When a (001) surface slab of intermetallic Au₃Ag₄ (film thickness ~12 Å) is calculated with DFT-HSE06 (remark: doubtful), the DOS within ~0.2 eV of EF is 0.223 states/eV per atom.
When the (100) face of palladium telluride (PdTe₅) (P2/m) (10.2 Å slab) is calculated with DFT-PBEsol, the DOS within ~0.2 eV of EF is 0.590 states/eV per atom.
We ran DFT-HSE06 on a (100) surface slab of intermetallic ZrMo₄ (thickness ≈ 7 Å, indexed as {210} in the underlying cubic cell) and found that its DOS within ~0.2 eV of EF is 0.639 states/eV per atom.
We ran DFT-PBEsol on the (001) intermetallic V₃Ni₂ surface (I4/mmm) (9.5 Å slab) and found that its DOS within ~0.2 eV of EF is 1.306 states/eV per atom.
When the (110) intermetallic TiRhCu surface (I4mm) (11.1 Å slab) is calculated with vdW-DF3-opt2, the DOS within ~0.2 eV of EF is 0.771 states/eV per atom.
We ran DFT-PBEsol on a (11-20) film of SrAl2H2 (about 14 Å thick) and found that its DOS within ~0.2 eV of EF is 0.292 states/eV per atom.
When the (11-20) intermetallic Sr₂MgZn surface (R3m) (4.7 Å slab) is calculated with DFT-PBEsol, the DOS within ~0.2 eV of EF is 1.106 states/eV per atom.
We ran HISS on intermetallic Mo₄Cr₃ (I4/mmm) and found that its DOS within ~0.2 eV of EF is 0.439 states/eV per atom.
When intermetallic LuSn₂ (Cmcm) is calculated with DFT-HSE06, the DOS within ~0.2 eV of EF is 0.345 states/eV per atom.
When the (010) intermetallic YNiGa surface (Pnma) (6.4 Å slab) is calculated with HSE12, the DOS within ~0.2 eV of EF is 0.592 states/eV per atom.
We ran MGGAC on the (110) surface of Y2NiIn (P4/mmm) (12.0 Å film) and found that its DOS within ~0.2 eV of EF is 0.644 states/eV per atom.
We ran DFT-PBEsol on palladium antimonide (Pd₃Sb₂) (Ibam) and found that its DOS within ~0.2 eV of EF is 0.399 states/eV per atom, its shear modulus (VRH average) is 32.35 GPa, its E_Hill is 89.45 GPa, its νH is 0.383, its longitudinal wave velocity of the polycrystalline aggregate is 4.117 km/s and its polycrystalline shear wave velocity is 1.795 km/s.
We ran r2SCAN+D3(BJ) on the (001) surface of Sc2ZrN3 (Immm) (4.8 Å film) and found that its DOS within ~0.2 eV of EF is 0.344 states/eV per atom.
When Sc₃Se₂S₂ (C2/m) is calculated with DFT-PBEsol, the DOS within ~0.2 eV of EF is 0.281 states/eV per atom.
We ran r2SCAN+SOC on the (100) face of tantalum germanide (Ta₃Ge₂) (P4/mbm) (13.6 Å slab) and found that its DOS within ~0.2 eV of EF is 0.450 states/eV per atom.
When the (110) HfZr₄C₄N surface (I4/mmm) (4.6 Å slab) is calculated with DFT-PBEsol, the DOS within ~0.2 eV of EF is 0.287 states/eV per atom.